Computed values

Crystal; Space group; System; Method; Remark; Result
C4Se6; P21/c, monoclinic; at 2 GPa; rVV10; -; volume per atom 20.3 Å³ per atom
NaNbWO6; P-421m, tetragonal; +0.5% (001) biaxial strain; GW (G0W0@HSE06); -; theoretical lowest direct bandgap 4.349 eV
Cd6STe5; C2/m, monoclinic; -; r²SCAN; -; density of states N(E) averaged over approximately EF ± 0.4 eV 0.319 states/eV per atom
Cs2SnF6; Fm-3m; -; r²SCAN; -; static dielectric constant κ 5.8
Y6ScInN8; P2/m, monoclinic; -0.8% [100] uniaxial strain; GW (G0W0@PBEsol); -; theoretical VBM–CBM gap 1.13 eV
C2N2O; Cmce; -; r2SCAN+D4; -; average electron effective mass 0.98 m_e
SnGe3C6; Imm2, orthorhombic; -; MS0; doubtful: it includes the strain energy of another functional's geometry; heat of formation 0.80 eV per atom
CaNS3; R-3, rhombohedral; -; rev-vdW-DF2; -; density of states N(E) averaged over approximately EF ± 0.2 eV 0.167 states/eV per atom